Computed values

cyclopentadiene on the Ru(10-11) surface / detailed balance with unit sticking on RPBE//rev-vdW-DF2 (remark: the same calculation in rev-vdW-DF2 missed its lab check on binding energies; some starts fell apart, so it may be short-lived) / log10 of the rate constant for desorption in s⁻¹ at 200 °C: 6.6 / log10 of the rate constant for desorption in s⁻¹ at 300 °C: 8.7 / log10 of the rate constant for desorption in s⁻¹ at 400 °C: 10.1
SiH2I2/MoSi2(10-11) (hexagonal phase, Si termination) / detailed balance with unit sticking on optB88-vdW//rev-vdW-DF2 (remark: the same calculation in rev-vdW-DF2 missed its lab check on binding energies) / log10 of the rate constant for desorption in s⁻¹ at 200 °C: 9.6 / log10 of the rate constant for desorption in s⁻¹ at 300 °C: 10.7 / log10 of the rate constant for desorption in s⁻¹ at 400 °C: 11.5